r2SCAN+rVV10 predicts that C14H11DyN2O11 (space group P-1) has a formation energy of -0.8 eV atom⁻¹.

r2SCAN+U+rVV10 predicts that vanadium(II) bromide (space group R-3m, rhombohedral) has a magnetic moment per atom of 0.0 Bohr magnetons per atom.